YbCl$_2$ (No. 61); r²SCAN shifted to the HSE06 gap with spin–orbit coupling; direct absorption onset at α = 1 μm⁻¹: 3.22 eV; computed blueshift of the absorption onset from the bandgap: 0.22 eV; direct absorption onset at α = 10 μm⁻¹: 3.42 eV; α$_{dir}$(589 nm): 0.00 per μm; photovoltaic efficiency limit of a 0.5 μm film from direct optical transitions: 2.8 %
LiGdSe$_2$ (No. 166); r2SCAN; max. atomic-sphere spin moment m$_s$: 6.99 μB
La$_4$YS$_4$ (No. 87); r²SCAN+rVV10; S-site V$_{zz}$: 0.56 ×10²¹ V/m²; electric field gradient asymmetry η at the sulfur nucleus: 0.74; abs(C$_Q$) for S: 0.944 MHz; max. NQR freq. (S): 0.514 MHz
RbKNaBP$_2$ (No. 12); r²SCAN+rVV10; abs(C$_Q$) for K: 0.932 MHz; max. NQR freq. (K): 0.501 MHz; Na-site V$_{zz}$: 0.61 ×10²¹ V/m²; electric field gradient asymmetry η at the sodium nucleus: 0.56; abs(C$_Q$) for Na: 1.53 MHz; max. NQR freq. (Na): 0.807 MHz
Ba4PdP (C2/m); r²SCAN+rVV10; total magnetic moment per atom: 0.10 μ_B/atom
Rb$_3$Mg$_2$H$_7$ (No. 139); r2SCAN; hole effective mass in the ab plane: 0.96 m0
K2TlSnCl5 (Cmc21); r²SCAN+rVV10; energy above hull (E$_{hull}$): 58 meV per atom; cohesion energy: 3.23 eV per atom; volumetric mass density: 3.67 g/cm³; SOC-corrected formation energy: -1.626 eV per atom
Mg7FeSi4O16 (P-1); r²SCAN+U; elastic constant C$_{24}$: -0.6 GPa; elastic constant C$_{25}$: -0.7 GPa; elastic constant C$_{26}$: -1.7 GPa; elastic constant C$_{34}$: 0.7 GPa; elastic constant C$_{35}$: 1.3 GPa; elastic constant C$_{36}$: -1.1 GPa
Bi$_3$O$_4$At (No. 123); r2SCAN; ΔH$_f$: -1.17 eV per atom
Ir$_4$Zn$_2$GaGe (No. 123); r2SCAN; DOS at the Fermi level (SOC included): 0.17 per eV per atom
Sc3IrO6 (R-3); r2SCAN; electron effective mass m*: 3.80 m0
La$_3$Re$_2$O$_9$ (No. 2); r²SCAN shifted to the HSE06 gap; refractive index n at 18° from [100] (λ = 589 nm): 2.32; principal refractive index at 589 nm (axis inclined 53° to c): 2.53; principal refractive index at 589 nm (axis inclined 41° to c): 2.91
monoclinic MnV$_2$O$_6$; r²SCAN+U; Mn 3d orbital occupancy per atom: 5.1; barycentre of the filled part of the Mn 3d band referenced to the valence band edge E$_v$: -2.89 eV; V 3d orbital occupancy per atom: 2.9; barycentre of the filled part of the V 3d band referenced to the valence band edge E$_v$: -4.76 eV; O 2p orbital occupancy per atom: 4.8; barycentre of the filled part of the O 2p band referenced to the valence band edge E$_v$: -3.92 eV
IrAu8 (I4/mmm); r2SCAN; ΔH$_f$: 0.16 eV per atom
NaSr$_2$SbO (No. 123); r²SCAN+rVV10; electron density-of-states effective mass: 0.22 m0; electron effective density of states (Nc) at 300 K: 2.6e+18 cm⁻³; energy distance from the lowest conduction band to the next: 1.39 eV; m$_h$: 0.20 m0; density-of-states mass m$_d$* for holes: 0.32 m0; effective density of states in the valence band at 300 K: 4.5e+18 cm⁻³
HfRuGa (No. 189); r2SCAN; average volume per atom: 16.5 Å³ per atom
RbIrCl$_6$ (No. 166); r²SCAN+rVV10; antiferromagnetic ordering temperature: 96 K; T$_{MF}$: 133 K; asymptotic Curie temperature: -133 K; magnon bandwidth W: 34 meV; spin-wave velocity v$_{sw}$ (maximum): 20 km s⁻¹; slowest magnon speed: 15 km s⁻¹
AcBiO$_4$ (No. 88); HSE06; computed energy band gap: 2.67 eV
TiNb$_2$AlB$_8$ (No. 191); r2SCAN; ΔH$_f$: -0.67 eV per atom
Y$_3$AsSe$_2$ (No. 164); r2SCAN; elastic constant C$_{11}$: 144 GPa; elastic constant C$_{12}$: 42.5 GPa; elastic constant C$_{13}$: 60.6 GPa; elastic constant C$_{33}$: 123 GPa; elastic constant C$_{44}$: 67.5 GPa; elastic constant C$_{14}$: 26.1 GPa
VAl$_{13}$ (No. 12); r2SCAN; ε$_2$^inter(0.5 eV): 155; ε$_2$^inter(0.75 eV): 124; ε$_2$^inter(1 eV): 104; ε$_2$^inter(1.25 eV): 85; ε$_2$^inter(1.5 eV): 68; ε$_2$^inter(2 eV): 46
Zr$_3$SnC$_2$ MAX phase; r2SCAN; ΔH$_f$: -0.95 eV per atom
MnH2Se2 (#12); HSE06; computed energy band gap: 0.00 eV
BaSrMgSbAs (No. 36); r²SCAN+rVV10 shifted to the HSE06 gap; refractive index in the long-wavelength limit: 2.87; high-frequency dielectric constant ε$_∞$: 8.22; refractive index n (λ = 589 nm): 3.59; birefringence Δn at long wavelengths: 0.047; birefringence Δn at 589 nm: 0.230; direct absorption onset at α = 1 μm⁻¹: 1.97 eV